Simulation summary

Calculations on gaseous MoCl4(thf)2 (name: tetrachlorobis(tetrahydrofuran)molybdenum) with binary-encounter-Bethe (BEB) theory on G0W0 levels//ωB97X-D3(BJ) (remark: not checked against measurements) yield a total electron-impact ionization cross section at 8 eV of 0.00809 Å², a total electron-impact ionization cross section at 10 eV of 0.430 Å², a total electron-impact ionization cross section at 12 eV of 2.72 Å², a total electron-impact ionization cross section at 15 eV of 8.47 Å², a total electron-impact ionization cross section at 20 eV of 18.7 Å² and a total electron-impact ionization cross section at 30 eV of 33.1 Å². With optB88-vdW//rev-vdW-DF2, we obtain for the surface reaction Pt(CH<sub>2</sub>CHCH<sub>2</sub>)(ads) + O(ads) → Pt(ads) + CH<sub>2</sub>CH(CH<sub>2</sub>)O(ads) on Pt(111) (remark: this method puts whole depositions too far uphill) a reaction energy (each species adsorbed separately) of 0.62 eV. Calculations on calcium replacing aluminum (CaAl) in cubic GaAl<sub>3</sub>P<sub>4</sub> (space group P-43m) (atomically ordered alloy, growth limit most favourable to defect formation, calcium and aluminum chemical potentials of -2.4 and -1.25 eV, respectively, measured from the elements) with r2SCAN with HSE06 band edges + a polaron self-interaction correction (remark: not converged with the cell's size; not checked against measurements) yield a formation energy with Fermi level at valence band top (charge 0) of 2.89 eV. With ωB97M-V//ωB97X-D3(BJ), we obtain for gaseous Cu(nacnac)(OH2) (name: aqua(N,N'-dimethyl-2,4-pentanediiminato)copper) (remark: the ion is at best metastable) a Cu 4s share of the extra electron's orbital in the fragmented anion of 66 %, a N 2p share of the extra electron's orbital in the fragmented anion of 4 %, a share of the extra electron's orbital in the fragmented anion that lies outside the free atoms' occupied shells of 22 % and a root-mean-square radius of the extra electron's orbital in the fragmented anion of 2.8 Å.